Crystal	Space group	System	Theory	Remark	Result
β-Ga2O3	C2/m	Li on Ga's site next to Li on Ga's site	HSE06	the host may rearrange around Li_Ga–Li_Ga(+1)	binding energy (Li_Ga× + Li_Ga• -> (Li_Ga–Li_Ga)•, energy released on pairing) 2.03 eV
monoclinic HfO2	P21/c	Al on Hf's site next to Ta on Hf's site	HSE06	-	binding energy (Al_Hf× + Ta_Hf• -> (Al_Hf–Ta_Hf)•, energy released on pairing) 0.19 eV; binding energy (Al_Hf′ + Ta_Hf• -> (Al_Hf–Ta_Hf)×, energy released on pairing) 0.41 eV; binding energy (Al_Hf′ + Ta_Hf× -> (Al_Hf–Ta_Hf)′, energy released on pairing) 0.12 eV; binding energy (Al_Hf′ + Ta_Hf′ -> (Al_Hf–Ta_Hf)′′, energy released on pairing) -0.08 eV
monoclinic ZrO2	P21/c	Mg on Zr's site next to Sr on Zr's site	HSE06	the host may rearrange around Mg_Zr–Sr_Zr(0); the host may rearrange around Sr_Zr(0)	binding energy (Mg_Zr× + Sr_Zr× -> (Mg_Zr–Sr_Zr)×, energy released on pairing) 0.92 eV
alpha-Al2O3	R-3c	C on O's site next to N on O's site	PBE0	-	binding energy (C_O× + N_O× -> (C_O–N_O)×, energy released on pairing) 2.22 eV
α-quartz silicon dioxide	-	B-on-Si substitution paired with a F-on-O substitution	r2SCAN	B_Si–F_O(-2) has rearranged away from the named sites	binding energy (B_Si′ + F_O′ -> (B_Si–F_O)′′, energy released on pairing) -0.92 eV
IGZO	P2/m	Mg-on-Zn substitution paired with an O-site vacancy, ordered mixed crystal	HSE06	-	binding energy (Fermi level at the valence band maximum, energy released on pairing) -0.38 eV; binding energy (Fermi level in the middle of the gap, energy released on pairing) -0.38 eV; binding energy (Fermi level at the conduction band minimum, energy released on pairing) -0.42 eV; binding energy (neutral defects, energy released on pairing) -0.42 eV
HZO	Pc	Al-on-Zr substitution paired with a Sr-on-Hf substitution, ordered mixed crystal	HSE06	the host may rearrange around Al_Zr–Sr_Hf(0)	binding energy (Al_Zr× + Sr_Hf× -> (Al_Zr–Sr_Hf)×, energy released on pairing) 1.46 eV
c-silicon	-	Sb substitutional paired with an O interstitial defect	HSE06	-	binding energy (Fermi level at the valence band maximum, energy released on pairing) -0.03 eV; binding energy (Fermi level in the middle of the gap, energy released on pairing) -0.03 eV; binding energy (Fermi level at the conduction band minimum, energy released on pairing) -0.03 eV; binding energy (neutral defects, energy released on pairing) -0.03 eV